Calculated properties

Li2RhIr in P-3m1 (face: (0 0 1)) was studied in r2SCAN, with faces that PET-OMat relaxed and DFT didn't, where its formation energy ΔEf of a 5 nm nanocrystal, based on slabs optimized with a machine-learning force field alone equals -0.056 eV/atom. HgAl2S4 in Fd-3m was studied in r2SCAN, with faces that PET-OMat relaxed and DFT didn't, where its formation energy ΔEf of a 5 nm nanocrystal, based on slabs optimized with a machine-learning force field alone equals -0.911 eV/atom. Within r2SCAN, with faces that PET-OMat relaxed and DFT didn't, ZnSnF6 in R-3 is found to have a formation energy ΔEf of a 5 nm nanocrystal, based on slabs optimized with a machine-learning force field alone of -2.651 eV/atom. Within r2SCAN, with faces that PET-OMat relaxed and DFT didn't, NaTa(BO3)2 in R-3 is found to have a formation energy ΔEf of a 5 nm nanocrystal, based on slabs optimized with a machine-learning force field alone of -2.679 eV/atom. NaSb(BO3)2 in R-3 (face: (0 0 1)) was studied in r2SCAN, with faces that PET-OMat relaxed and DFT didn't, where its formation energy ΔEf of a 5 nm nanocrystal, based on slabs optimized with a machine-learning force field alone equals -2.148 eV/atom. Within r2SCAN, with faces that PET-OMat relaxed and DFT didn't, LiAlF4 in P21/c is found to have a formation energy ΔEf of a 5 nm nanocrystal, based on slabs optimized with a machine-learning force field alone of -3.617 eV/atom. BaZnF4 in Cmc21 was studied in r2SCAN, with faces that PET-OMat relaxed and DFT didn't, where its formation energy ΔEf of a 5 nm nanocrystal, based on slabs optimized with a machine-learning force field alone equals -3.359 eV/atom. KLaS2 in R-3m was studied in r2SCAN, with faces that PET-OMat relaxed and DFT didn't, where its formation energy ΔEf of a 5 nm nanocrystal, based on slabs optimized with a machine-learning force field alone equals -2.113 eV/atom. Within r2SCAN, with faces that PET-OMat relaxed and DFT didn't, SrLa2S3F2 in P4/nmm is found to have a formation energy ΔEf of a 5 nm nanocrystal, based on slabs optimized with a machine-learning force field alone of -3.084 eV/atom. scheelite-type YVO4 in I41/a was studied in r2SCAN, with faces that PET-OMat relaxed and DFT didn't, where its formation energy ΔEf of a 5 nm nanocrystal, based on slabs optimized with a machine-learning force field alone equals -3.198 eV/atom. NbSiAs in P4/nmm was studied in r2SCAN, with faces that PET-OMat relaxed and DFT didn't, where its formation energy ΔEf of a 5 nm nanocrystal, based on slabs optimized with a machine-learning force field alone equals -0.468 eV/atom. BaCd in Pm-3m (face: (1 0 0)) was studied in r2SCAN+rVV10, with faces that PET-OMat relaxed and DFT didn't, where its formation energy ΔEf of a 5 nm nanocrystal, based on slabs optimized with a machine-learning force field alone equals -0.242 eV/atom. Within BEEF-vdW, with faces that PET-OMat relaxed and DFT didn't, YAlO3 in R-3c is found to have a formation energy ΔEf of a 5 nm nanocrystal, based on slabs optimized with a machine-learning force field alone of -3.219 eV/atom. LaAgO2 in R-3m was studied in r2SCAN, with faces that PET-OMat relaxed and DFT didn't, where its formation energy ΔEf of a 5 nm nanocrystal, based on slabs optimized with a machine-learning force field alone equals -2.283 eV/atom. Within PBE, with faces that PET-OMat relaxed and DFT didn't, SrNbB4 in P6/mmm is found to have a formation energy ΔEf of a 5 nm nanocrystal, based on slabs optimized with a machine-learning force field alone of -0.282 eV/atom. Within r2SCAN, with faces that PET-OMat relaxed and DFT didn't, SrBi2O6 in P-31m is found to have a formation energy ΔEf of a 5 nm nanocrystal, based on slabs optimized with a machine-learning force field alone of -1.409 eV/atom. SrZnOS in P63mc was studied in r2SCAN, with faces that PET-OMat relaxed and DFT didn't, where its formation energy ΔEf of a 5 nm nanocrystal, based on slabs optimized with a machine-learning force field alone equals -1.954 eV/atom. Within r2SCAN, with faces that PET-OMat relaxed and DFT didn't, BaNiO2 in Cmcm is found to have a formation energy ΔEf of a 5 nm nanocrystal, based on slabs optimized with a machine-learning force field alone of -1.985 eV/atom. Within r2SCAN, with faces that PET-OMat relaxed and DFT didn't, Th2Rh2In in P4/mbm is found to have a formation energy ΔEf of a 5 nm nanocrystal, based on slabs optimized with a machine-learning force field alone of -0.734 eV/atom. NaCl-type ThS was studied in r2SCAN, with faces that PET-OMat relaxed and DFT didn't, where its formation energy ΔEf of a 5 nm nanocrystal, based on slabs optimized with a machine-learning force field alone equals -1.880 eV/atom. NpSbTe in P4/nmm (face: (0 0 1)) was studied in r2SCAN, with faces that PET-OMat relaxed and DFT didn't, where its formation energy ΔEf of a 5 nm nanocrystal, based on slabs optimized with a machine-learning force field alone equals -1.044 eV/atom. U2PtC2 in I4/mmm (face: (0 0 1)) was studied in r2SCAN, with faces that PET-OMat relaxed and DFT didn't, where its formation energy ΔEf of a 5 nm nanocrystal, based on slabs optimized with a machine-learning force field alone equals -0.312 eV/atom. Within r2SCAN, with faces that PET-OMat relaxed and DFT didn't, monoclinic AlNbO4 is found to have a formation energy ΔEf of a 5 nm nanocrystal, based on slabs optimized with a machine-learning force field alone of -3.015 eV/atom. LiIrTe2 in P-3m1 (face: (0 0 1)) was studied in r2SCAN, with faces that PET-OMat relaxed and DFT didn't, where its formation energy ΔEf of a 5 nm nanocrystal, based on slabs optimized with a machine-learning force field alone equals -0.510 eV/atom. Within r2SCAN, with faces that PET-OMat relaxed and DFT didn't, ilmenite NaBiO3 (face: (0 0 1)) is found to have a formation energy ΔEf of a 5 nm nanocrystal, based on slabs optimized with a machine-learning force field alone of -1.214 eV/atom. Cu2SO4 in Fddd (face: (0 1 0)) was studied in r2SCAN, with faces that PET-OMat relaxed and DFT didn't, where its formation energy ΔEf of a 5 nm nanocrystal, based on slabs optimized with a machine-learning force field alone equals -0.956 eV/atom. NaCl-type LaS was studied in r2SCAN, with faces that PET-OMat relaxed and DFT didn't, where its formation energy ΔEf of a 5 nm nanocrystal, based on slabs optimized with a machine-learning force field alone equals -2.312 eV/atom. Within r2SCAN, with faces that PET-OMat relaxed and DFT didn't, defect chalcopyrite CdAl2S4 in I-4 is found to have a formation energy ΔEf of a 5 nm nanocrystal, based on slabs optimized with a machine-learning force field alone of -1.066 eV/atom.